Formula	Symmetry	System	experimental value	Method	Remark	Result
ThFe4Sb12	Im-3	(100) surface, no spin	-	r2SCAN	may be polar	surface energy 0.96 J/m2
monoclinic zirconia	#14	-	density = 5.89 g/cm³ (baddeleyite), cohesive energy = 7.59 eV per atom (atomization enthalpy at 298 K, from measured heats, thermochemical cycle)	r2SCAN	-	density 5.78 g/cm³; cohesive energy 7.53 eV/atom
Pb5BiTe6	P-3m1	-	-	r2SCAN	-	spin polarisation of the current, negative for the minority spin 0.00 %; lowest plasma frequency of any direction 1.67 eV; highest plasma frequency of any direction 2.73 eV; resistivity times mean free path 39.7 10⁻¹⁶ Ω m²; resistivity times mean free path, along the best axis 31.9 10⁻¹⁶ Ω m²; resistivity times mean free path, along the worst axis 77.5 10⁻¹⁶ Ω m²
InTaS2	#194	-	-	G₀W₀@r2SCAN	-	lifetime of electrons at 2 eV by G0W0 9.6 fs; inelastic mean free path of electrons at 2 eV by G0W0 5.6 nm; inelastic mean free path of electrons at 5 eV by G0W0 0.9 nm; lifetime of holes at 2 eV by G0W0 13.4 fs; inelastic mean free path of holes at 2 eV by G0W0 4.8 nm